Compound & Symmetry & Functional & Remark & Energy of mixing from KCN5O2 and CsCN5O2 in the Cc structure [meV/atom] \\
\hline
KCsC$_{2}$N$_{10}$O$_{4}$ & #1 & DFT (LDA) & doubtful: it includes the strain energy of another functional's geometry & 4.726 \\